First-principles data

Sc₄CSe in C2/c / r2SCAN meta-GGA / EFG Vzz (C) -0.40 ×10²¹ V/m² / carbon electric field gradient (EFG) asymmetry parameter 0.22 / EFG Vzz (Se) -2.71 ×10²¹ V/m² / selenium electric field gradient (EFG) asymmetry parameter 0.44
CuSc2NpO8 in C2/m, 237Np Mössbauer spectrum / r2SCAN meta-GGA (remark: Its Cu is formally divalent, but has no moment here. Opposed spins weren't tried, and may lie lower and have a far wider gap, so this state and its values may be false) / δIS (Np, rel. to NpAl₂) -82 mm/s
BaB₂Se₄ in I4/m / HSE06 hybrid DFT / theoretical band gap 3.16 eV
In₃GeO₆ in Cmc2₁ / r2SCAN meta-GGA / interband part of Im ε(ω) at a photon energy of 0.5 eV 7.7 / interband part of Im ε(ω) at a photon energy of 0.75 eV 2.0 / interband part of Im ε(ω) at a photon energy of 1 eV 1.3 / interband part of Im ε(ω) at a photon energy of 1.25 eV 1.2 / interband part of Im ε(ω) at a photon energy of 1.5 eV 0.96 / interband part of Im ε(ω) at a photon energy of 2 eV 0.32
RhCoLa₅ in P2₁/m / r2SCAN meta-GGA / partial DOS of La 5d states at EF per eV and La atom 0.86 / partial DOS of La 4f states at EF per eV and La atom 0.083 / partial DOS of Co 3d states at EF per eV and Co atom 0.28 / partial DOS of Rh 4d states at EF per eV and Rh atom 0.18
La3Pt3In8 in C2/m / r2SCAN meta-GGA / average Bader charge of La 1.46 e / average Bader charge of Pt -1.45 e / average Bader charge of In -0.01 e
ZnCsPS₄ in P2₁/m / r²SCAN+rVV10 / average volume per atom 26.7 A^3/atom
CoBaS₂ in P2₁/m / r2SCAN meta-GGA / E(VB) − E(VB−1) in the spin channel of the valence-band maximum 0.13 eV